Computed values

BaLaAuS3 (barium lanthanum gold sulfide) (Cmcm), (130) face by r²SCAN+rVV10 => surface energy γ 0.59 J/m^2
SrCo4B4 (strontium cobalt boride) (P42/n), (100) face by DFT (r2SCAN) => surface energy γ 1.60 J/m^2
hexafluoroethane (C2/m), (11-2) face by r²SCAN+D4 => surface energy γ 0.07 J/m^2
Dy4MgCo (F-43m), (311) surface, no spin by DFT (r2SCAN) => surface energy γ 1.15 J/m^2
MgPdTe (magnesium palladium telluride) (F-43m), (110) face by DFT (r2SCAN) => surface energy γ 0.66 J/m^2
Heusler Fe2MnAl (Fm-3m), (100) face by DFT (r2SCAN) => surface energy γ 1.66 J/m^2
Be2GeSiN4 (I-4), (110) surface by DFT (r2SCAN) => surface energy γ 2.51 J/m^2
hexagonal yttrium hydroxide, (21-30) face by r²SCAN+rVV10 => surface energy γ 0.58 J/m^2
Fe3Ni8 (C2/m), (113) surface by DFT (r2SCAN) => surface energy γ 2.21 J/m^2
In3CrF6 (indium chromium fluoride) (Pnnm), (110) face by r²SCAN+U => surface energy γ 0.17 J/m^2
zirconium tetrachloride (P2/c), (021) face by r²SCAN+rVV10 => surface energy γ 0.19 J/m^2
Ba5V5O14 (barium vanadium oxide) (P-3m1), (01-11) face by DFT (r2SCAN) (remark: may be polar) => surface energy γ 0.91 J/m^2
Hf3SnO8 (hafnium tin oxide) (P1), (111) face by DFT (r2SCAN) => surface energy γ 1.48 J/m^2
PdCdSb (palladium cadmium antimonide) (F-43m), (211) face by DFT (r2SCAN) => surface energy γ 0.87 J/m^2
Y5Ge3 (P63/mcm), (11-22) surface by DFT (r2SCAN) => surface energy γ 1.23 J/m^2
AgAsO2 (C2), (201) surface by DFT (r2SCAN) => surface energy γ 0.42 J/m^2
Cs2SiS3 (C2/m), (010) face by DFT (r2SCAN) => surface energy γ 0.18 J/m^2
MoGe2 (Pnma), (100) surface by DFT (r2SCAN) => surface energy γ 1.92 J/m^2
copper disulfide (Pa-3), (511) face by DFT (r2SCAN) => surface energy γ 0.43 J/m^2
ZnBe3Te4 (P-43m), (110) surface by DFT (r2SCAN) => surface energy γ 0.39 J/m^2
K2GeOS2 (C2/m), (20-1) face by DFT (r2SCAN) => surface energy γ 0.25 J/m^2
Hf3Cr2Ga6 (Pmmn), (101) surface by DFT (r2SCAN) => surface energy γ 1.62 J/m^2
TeSe2 (C2), (110) surface by r²SCAN+rVV10 => surface energy γ 0.26 J/m^2
MnFeGa intermetallic (P63/mmc), (21-30) face by DFT (r2SCAN) => surface energy γ 1.75 J/m^2